{"formula": "clean (100)-oriented TiN surface", "case": "tetrakis(dimethylamido)hafnium adsorbed on a full inhibitor layer of butanal (bound by butanal → C4H7O* + ½ H2; 5.6 per nm²), in-plane cell area 1.78 nm², pressure of the gas 10 Pa", "xc": "transition-state theory on optB88-vdW//r2SCAN+rVV10", "remark": "not checked against measurements; with estimated vibrations", "log10 of the fractional coverage of physisorbed or chemisorbed intact molecules in equilibrium with the gas at 250 °C, not counting reactions": -6.9}
{"formula": "a-SiO2 (4.1 OH/nm²)", "case": "bis(2,4-dimethylpentadienyl)ruthenium adsorbed on a full inhibitor layer of bis(dimethylamino)dimethylsilane (bound by SiMe2(NMe2)2 + H* → SiC4H12N* + C2H7N; 2.1 per nm²), in-plane cell area 1.45 nm², pressure of the gas 10 Pa", "xc": "transition-state theory on rev-vdW-DF2//r2SCAN+rVV10", "remark": "not checked against measurements; one patch of a glass that a learned potential made; the slab has a lower form; with estimated vibrations", "log10 of the fractional coverage of physisorbed or chemisorbed intact molecules in equilibrium with the gas at 250 °C, not counting reactions": -8.0}
{"formula": "pristine Mo(110)", "case": "bis(diethylamino)silane adsorbed on a full inhibitor layer of (dimethylamino)trimethylsilane (bound by SiMe3(NMe2) → SiC5H14N* + ½ H2; 2.0 per nm²), less one molecule per cell,, in-plane cell area 1.54 nm², pressure of the gas 10 Pa", "xc": "transition-state theory on optB88-vdW//r2SCAN+rVV10", "remark": "not checked against measurements; with estimated vibrations", "log10 of the fractional coverage of physisorbed or chemisorbed intact molecules in equilibrium with the gas at 250 °C, not counting reactions": 0.0}
{"formula": "a-Al2O3 (7.2 OH/nm²)", "case": "MoCl5 adsorbed on a full inhibitor layer of CF3C2H4SH (bound by CF3C2H4SH + OH* → C3H4SF3* + H2O; 2.7 per nm²), in-plane cell area 1.11 nm², pressure of the gas 10 Pa", "xc": "transition-state theory on r2SCAN+rVV10", "remark": "not checked against measurements; one patch of a glass that a learned potential made; the slab has a lower form; with estimated vibrations", "log10 of the fractional coverage of physisorbed or chemisorbed intact molecules in equilibrium with the gas at 400 °C, not counting reactions": -2.2}
{"formula": "pristine Ru(0001)", "case": "HfCl4 adsorbed on a full inhibitor layer of 1-hexyne (bound by BuCCH → C6H9* + ½ H2; 6.3 per nm²), in-plane cell area 1.57 nm², pressure of the gas 10 Pa", "xc": "transition-state theory on optB88-vdW//r2SCAN+rVV10", "remark": "not checked against measurements; with estimated vibrations", "log10 of the fractional coverage of physisorbed or chemisorbed intact molecules in equilibrium with the gas at 250 °C, not counting reactions": -9.1}
{"formula": "amorphous Si3N4 film surface with NH2 and NH site densities of 4.3 and 4.3 nm⁻², respectively", "case": "WCl5 adsorbed on a full inhibitor layer of acetylacetone (enol) (bound by Hacac + NH2* → C5H7O2* + NH3; 3.4 per nm²), in-plane cell area 1.16 nm², pressure of the gas 10 Pa", "xc": "transition-state theory on HSE06-D3(BJ)//r2SCAN+rVV10", "remark": "not checked against measurements; one patch of a glass that a learned potential made; the slab has a lower form; with estimated vibrations", "log10 of the fractional coverage of physisorbed or chemisorbed intact molecules in equilibrium with the gas at 400 °C, not counting reactions": -2.5}
{"formula": "a-HfO2 (6.7 OH/nm²)", "case": "HfCl4 adsorbed on a full inhibitor layer of aniline (bound by aniline + OH* → C6H6N* + H2O; 4.2 per nm²), in-plane cell area 1.19 nm², pressure of the gas 10 Pa", "xc": "transition-state theory on r2SCAN+rVV10", "remark": "not checked against measurements; one patch of a glass that a learned potential made; with estimated vibrations", "log10 of the fractional coverage of physisorbed or chemisorbed intact molecules in equilibrium with the gas at 250 °C, not counting reactions": -8.8}
{"formula": "pristine Cu(111)", "case": "RuO4 adsorbed on a full inhibitor layer of 3-hexyne (bound by hexyne → C6H9* + ½ H2; 2.7 per nm²), in-plane cell area 1.48 nm², pressure of the gas 10 Pa", "xc": "transition-state theory on optB88-vdW//r2SCAN+rVV10", "remark": "not checked against measurements; the inhibitors move aside, over an unknown barrier; with estimated vibrations", "log10 of the fractional coverage of physisorbed or chemisorbed intact molecules in equilibrium with the gas at 250 °C, not counting reactions": 0.0}